DFT results

Ni$_{5}$S$_{8}$ (space group F-43m) by PBEsol => formation enthalpy -0.39 eV/atom